According to r2SCAN with HSE06 band edges, NiP in contact with Si (110) (remark: this method failed its lab check) has an electron barrier of 0.52 eV and a hole barrier of 0.60 eV.
At the r2SCAN+rVV10 with HSE06 band edges level, a film of Sb (0001) on fluorite-structured CeO2 (110) shows an electron barrier of 1.77 eV.
At the r2SCAN with HSE06 band edges level, VPt3 on 6H-SiC(000-1) (remark: this method failed its lab check) shows an electron barrier of 0.91 eV and a hole barrier of 2.00 eV.
At the HSE06 level, Y substituting for Ti at the Ti5Si3(10-11)/Si(001) interface (sheet concentration of 1.69×10¹⁴ atoms/cm²) (remark: an idealized interface; the same calculation in r2SCAN failed its lab check) shows an electron barrier of 0.14 eV and a hole barrier of 1.01 eV.
According to r2SCAN+rVV10 with HSE06 band edges, Pmmn Ag3Sn(001) on P42/mnm ZnF2(100) (remark: this method failed a lab check: a barrier's change between two metals on one substrate) has an electron barrier of 0.42 eV and a hole barrier of 5.73 eV.
At the r2SCAN with HSE06 band edges level, TiN on Ge(111) (remark: this method failed its lab check) shows an electron barrier of 0.67 eV and a hole barrier of -0.02 eV. When TiN on Ge is measured, the Schottky barrier for electrons is 0.18 eV (n-type, sputtered, annealed at 350 C, 1 nm Ti-Ge-N interlayer) and the Schottky barrier for holes is 0.5 eV (p-type, sputtered, annealed at 350 C, 1 nm Ti-Ge-N interlayer).
According to r2SCAN with HSE06 band edges, MoSi2 on Si(110), with segregated Ir (remark: this method failed its lab check) has an electron barrier of 0.73 eV and a hole barrier of 0.39 eV.
According to r2SCAN with HSE06 band edges, WSi2 on BP(110) (remark: this method failed a lab check: a barrier's change between two contacts on one III–V crystal; this method failed a lab check: a barrier's change between two nitrides or other such compounds on Si or Ge) has an electron barrier of 1.42 eV and a hole barrier of 0.52 eV.
At the r2SCAN with HSE06 band edges level, Ta2Ni in contact with BP (001) (remark: this method failed its lab check) shows an electron barrier of 1.21 eV and a hole barrier of 0.73 eV.
According to r2SCAN with HSE06 band edges, MoIr3 in contact with O-terminated diamond (001) (remark: this method failed its lab check) has an electron barrier of 3.32 eV and a hole barrier of 1.97 eV.
According to r2SCAN+rVV10 with HSE06 band edges, cubic BAs (110) contacted by cubic PdAs2 (110) (remark: this method failed a lab check: a barrier's change between two metals on one substrate) has an electron barrier of 1.58 eV and a hole barrier of 0.17 eV.
According to r2SCAN+rVV10 with HSE06 band edges, 1L-arsenene on a Pd (100) electrode (remark: this method failed a lab check: a barrier's change between two contacts, against spectra) has an electron barrier of 0.982 eV and a hole barrier of 1.122 eV.